First-principles data

When Rb2FrAs [Cmcm] is calculated with r²SCAN+rVV10, the electronic density of states N(EF) with SO coupling is 0.10 per eV per atom.
We ran r2SCAN on Au3AgLa3 [Imm2] and found that its electron occupation of the 5d subshell per lanthanum atom is 2.2, its La 5d-band center vs. EF (occupied states) is -2.29 eV, its electron occupation of the 4f subshell per lanthanum atom is 0.2, its La 4f-band center vs. EF (occupied states) is -2.29 eV, its electron occupation of the 4d subshell per silver atom is 9.7 and its Ag 4d-band center vs. EF (occupied states) is -5.20 eV.
When Nb4SiC2 [Cmcm] is calculated with r2SCAN, the imaginary part of the interband dielectric function at 0.5 eV is 86, the imaginary part of the interband dielectric function at 0.75 eV is 63, the imaginary part of the interband dielectric function at 1 eV is 43, the imaginary part of the interband dielectric function at 1.25 eV is 30, the imaginary part of the interband dielectric function at 1.5 eV is 29 and the imaginary part of the interband dielectric function at 2 eV is 28.
When Au3La5 [P63/mcm] is calculated with r2SCAN, the electron occupation of the 5d subshell per lanthanum atom is 2.3, the La 5d-band center vs. EF (occupied states) is -1.65 eV, the electron occupation of the 4f subshell per lanthanum atom is 0.1, the La 4f-band center vs. EF (occupied states) is -1.72 eV, the electron occupation of the 5d subshell per gold atom is 9.5 and the Au 5d-band center vs. EF (occupied states) is -5.05 eV.
We ran r2SCAN on Pt7V [I4/mmm] and found that its volume dependence of the magnetic moment, ∂ln m/∂ln V is 2.30 and its bulk modulus is 259 GPa.
We ran r2SCAN on Ca3ZrSi2O9 [P21/c] and found that its electron effective mass mn* (density of states) is 6.2 m_e, its conduction-band effective DOS at 300 K is 3.9e+20 cm⁻³, its splitting between the lowest and second-lowest conduction bands is 0.00 eV, its effective mass of a hole (m*h) is 5.1 m_e, its density-of-states mass md* for holes is 6.2 m_e and its Nv at 300 K is 3.9e+20 cm⁻³.
We ran r²SCAN+rVV10 shifted to the HSE06 gap on Cs(C2HO4)(C2H2O4)·2H2O [P-1] and found that its n(0) is 1.57, its ε_inf is 2.48, its refractive index at 589 nm is 1.59, its optical anisotropy Δn in the long-wavelength limit is 0.158, its birefringence (λ = 589 nm) is 0.167 and its Abbe no. is 56.
When TiMnRuIr [F-43m] is calculated with r2SCAN, the electronic density of states N(EF) with SO coupling is 0.82 per eV per atom and the cohesive energy per atom with spin-orbit coupling (SOC) is 5.72 eV per atom.
When Ba2YbBiO6 [R-3] is calculated with r2SCAN, the me* (∥ ab) is 13 m_e and the electron effective mass along the c axis is 7.2 m_e.
We ran r2SCAN on Ba2Pd4ZnGe3 [P-4m2] and found that its density of states at the Fermi level is 0.56 per eV per atom.
We ran r2SCAN on Sn2Mg2CaSr [P3m1] and found that its magnitude of CQ(Ca) is 0.072 MHz and its highest Ca NQR frequency is 0.015 MHz.
When Na2CuSe2 [Cmc21] is calculated with r2SCAN, the distance between the nearest copper and selenium atoms is 2.41 Å and the distance between the nearest sodium and selenium atoms is 2.83 Å.
When SnMg2K3Cl9 [P-3m1] is calculated with r²SCAN+rVV10, the electron effective mass m* is 0.47 m_e.
We ran r2SCAN on Sn4Ni8MgSr [I422] and found that its electron occupation of the 3d subshell per nickel atom is 9.0, its Ni 3d-band center vs. EF (occupied states) is -1.71 eV, its electron occupation of the 5s subshell per tin atom is 1.5, its Sn 5s-band center vs. EF (occupied states) is -8.21 eV, its electron occupation of the 5p subshell per tin atom is 3.2 and its Sn 5p-band center vs. EF (occupied states) is -3.60 eV.
When Ca4Ni3C3N2 [C2/m] is calculated with r2SCAN, the imaginary part of the interband dielectric function at 0.5 eV is 53, the imaginary part of the interband dielectric function at 0.75 eV is 16, the imaginary part of the interband dielectric function at 1 eV is 5.0, the imaginary part of the interband dielectric function at 1.25 eV is 8.5, the imaginary part of the interband dielectric function at 1.5 eV is 20 and the imaginary part of the interband dielectric function at 2 eV is 7.0.
We ran r²SCAN+rVV10 shifted to the HSE06 gap on NaIn5Br6 [C2/m] and found that its n(0) is 2.54, its ε_inf is 6.43, its refractive index at 589 nm is 3.04, its optical anisotropy Δn in the long-wavelength limit is 0.327, its birefringence (λ = 589 nm) is 0.712 and its direct absorption edge (α = 1 μm⁻¹) is 1.76 eV.
We ran r2SCAN on Rh5TiHf2 [Pbam] and found that its mean atoms-in-molecules (AIM) basin volume for Hf is 12.1 Å³, its mean atoms-in-molecules (AIM) basin volume for Ti is 9.1 Å³ and its mean atoms-in-molecules (AIM) basin volume for Rh is 18.1 Å³.
We ran r²SCAN+rVV10 on CaSr3P3 [P213] and found that its elastic stiffness constant C11 is 92.4 GPa, its elastic stiffness constant C12 is 22.4 GPa and its elastic stiffness constant C44 is 17.7 GPa.
When K2[B(OH)3](C2O4) [Pnma] is calculated with r²SCAN+rVV10, the mean Bader charge on potassium atoms is 0.89 e, the mean Bader charge on hydrogen atoms is 0.65 e, the mean Bader charge on boron atoms is 2.42 e, the mean Bader charge on carbon atoms is 1.73 e and the mean Bader charge on oxygen atoms is -1.37 e.
We ran r²SCAN+rVV10 on Ag2NaTeCl8 [P2/m] and found that its theoretical Eg (with SOC) is 0.00 eV.
When AuPtAgO4 [Imma] is calculated with r2SCAN, the elastic stiffness constant C11 is 143 GPa, the elastic stiffness constant C12 is 72.0 GPa, the elastic stiffness constant C13 is 111 GPa, the elastic stiffness constant C22 is 209 GPa, the elastic stiffness constant C23 is 102 GPa and the elastic stiffness constant C33 is 189 GPa.
When RhCa3 [P63/m] is calculated with r2SCAN, the mean Bader charge on calcium atoms is 1.07 e and the mean Bader charge on rhodium atoms is -3.22 e.
We ran HSE06 on CrCuF5 [C2/m] and found that its theoretical E_gap is 4.26 eV.
We ran HSE06 on HgSrNa2Br6 [R3] and found that its theoretical E_gap is 3.48 eV.